DFT results

With PBEsol, we obtain for the neutral platinum vacancy (site 2 of 2) in Y-Ru-Pt compound Y4RuPt3 in P4/mmm (32-atom cell, from the pure elements) a defect formation enthalpy ΔH_f of 2.24 eV.

Calculations on a substitutional niobium impurity at the vanadium site in Y2VO5 (yttrium vanadium oxide) in C2/c (1 in 4) with r2SCAN+rVV10 yield a total spin magnetic moment of the cell of 4 μB and a largest local magnetic moment (spin contribution) of 1.458 μB.

Calculations on the (11-20) face of RbHgBiBr6 (rubidium mercury bismuth bromide) in P312 (11.0 Å film) with HSE06 yield a calculated smallest valence-to-conduction band gap at the same k-point of 3.939 eV.

Calculations on TiHfCN(1 1 0) surface in P4/mmm (6.6 Å film) with r²SCAN (remark: doubtful) yield an E_vac − E_F of 2.98 eV.

Calculations on the neutral oxygen vacancy (site 8 of 10) in TaNbV2O10 (tantalum niobium vanadium oxide) in P1 (28-atom cell) with r2SCAN+D3(BJ) yield a total spin magnetic moment of the cell of 2 μB and a largest local magnetic moment (spin contribution) of 0.776 μB.

With PBEsol, we obtain for Hg2MgZn7Se2Te8 in Cm (remark: doubtful: the gap is so narrow that the bands may be inverted) an electron effective mass m* of 0.05 m_0.

With r²SCAN, we obtain for Rb2Cu2HfTe4 (rubidium copper hafnium telluride) in C2/m an electronic density of states near the Fermi level (within about 0.2 eV) of 0.097 states/eV per atom.

Calculations on the (10-11) face of Fe-Ni compound Fe4Ni in R-3m (8.4 Å film) with r2SCAN+rVV10 yield an E_vac − E_F of 4.36 eV.